DFT results

TaAl3 [I4/mmm], D022 structure, in compression along [001], other stresses relaxed by r2SCAN -> compressive Cauchy stress at a compressive strain of 12% 34.3 GPa, compressive Cauchy stress at a compressive strain of 14% 35.6 GPa, compressive Cauchy stress at a compressive strain of 15% 34.8 GPa, compressive Cauchy stress at a compressive strain of 16% 33.7 GPa
tungsten carbide [P-6m2], WC-type, uniaxial compression along [0001], other stress components relaxed by r2SCAN -> compressive Cauchy stress at a compressive strain of 12% 150.7 GPa, compressive Cauchy stress at a compressive strain of 14% 183.1 GPa, compressive Cauchy stress at a compressive strain of 16% 215.1 GPa, compressive Cauchy stress at a compressive strain of 18% 237.3 GPa, compressive Cauchy stress at a compressive strain of 19% 234.0 GPa, compressive Cauchy stress at a compressive strain of 20% 226.8 GPa
zirconium nitride [Fm-3m], [111] compression with full transverse and shear relaxation by PBEsol -> compressive Cauchy stress at a compressive strain of 0.8% 2.56 GPa, compressive Cauchy stress at a compressive strain of 2% 6.41 GPa, compressive Cauchy stress at a compressive strain of 4% 13.0 GPa, compressive Cauchy stress at a compressive strain of 6% 20.1 GPa, compressive Cauchy stress at a compressive strain of 8% 27.4 GPa, compressive Cauchy stress at a compressive strain of 10% 34.2 GPa
boron arsenide [F-43m], [100] compression with full transverse and shear relaxation by r2SCAN -> compressive Cauchy stress at a compressive strain of 24% 35.0 GPa, compressive Cauchy stress at a compressive strain of 26% 34.8 GPa, compressive Cauchy stress at a compressive strain of 28% 34.7 GPa, compressive Cauchy stress at a compressive strain of 30% 33.4 GPa